First-principles data

Sn₃CdMgSe₅ (Cm) by PET-MAD-S 1.6 (machine-learned potential) -> formation enthalpy -0.65 eV/atom
HfZrSnSe₆ (P3m1) by rSCAN (remark: doubtful: it includes the strain energy of another functional's geometry) -> formation enthalpy -1.18 eV/atom
AsSbSTe₂ (Pm) by MACE-MPA-0 (machine-learned potential) -> formation enthalpy -0.09 eV/atom
Mn₅CdO₈ (F222) by PBE+U -> formation enthalpy -1.96 eV/atom
VPt₂Se₄Te₂ (C2/m) by DFT (PBEsol) -> formation enthalpy -0.37 eV/atom
Al₂PAs (Cm) by DFT (PBEsol) -> formation enthalpy -0.50 eV/atom
SrRu2SnO6 (Fm-3m) by SevenNet-0 (machine-learned potential) -> formation enthalpy -1.31 eV/atom
GeSn₅N₈ (Pm) by DFT (PBE) (remark: doubtful: it includes the strain energy of another functional's geometry) -> formation enthalpy 0.32 eV/atom
CoAl₂ (I4/mmm) by r2SCAN meta-GGA -> formation enthalpy -0.37 eV/atom
Sn₂Mo₂S₇Se (P3m1) by r2SCAN meta-GGA (remark: doubtful: it includes the strain energy of another functional's geometry) -> formation enthalpy -0.44 eV/atom
PdFe₃F₈ (P1) by PBE+U -> formation enthalpy -2.26 eV/atom
WN (P63mc) by WC -> formation enthalpy -0.21 eV/atom; vs experiment: WN (δ, WC-type, P-6m2): formation enthalpy -24.5 kJ/mol (298 K)
InGaP₂ (P3m1) by BLYP+D3 -> formation enthalpy -0.38 eV/atom
CaPbSn₂O₆ (Amm2) by MACE-MPA-0 (machine-learned potential) -> formation enthalpy -1.93 eV/atom
Nb2SSe3 (P3m1) by DFT-LDA (remark: doubtful: it includes the strain energy of another functional's geometry) -> formation enthalpy -0.98 eV/atom
MnCoC₂O₆ (R3̄) by DFT (PBEsol) -> formation enthalpy -1.29 eV/atom